Computed values

(100) CuLi5O4 surface (C2/m), 4.5 Å film by PBEsol -> calculated direct gap Eg,dir 0.934 eV
(110) CuNaC2 surface (P4/mmm), 13.1 Å film by PBEsol -> calculated direct gap Eg,dir 1.051 eV